Simulation summary

According to ωB97X-D3(BJ), the gas-phase reaction Ru(C2H5)Cp(CO)2 + Si(NH2)4 → Ru(C2H5)(NH2)(CO)2 + Si(NH2)3(cyclo[CHCHCHCHCH]) (second reactant: a molecular model of an amino group; surface modeled: silicon nitride) has a Ru-N bond length in the first product (bond formed by the reaction) of 1.96 Å, a Ru–N Mayer bond order in the first product (new bond) of 0.88, a q_Hirshfeld(Ru) in product 1 of 0.35 e, a d(Si–C) of the new bond in the second product of 1.91 Å, a Si-C Mayer BO (bond formed, product 2) of 0.92 and a Hirshfeld atomic charge of Si in the second reaction product of 0.45 e.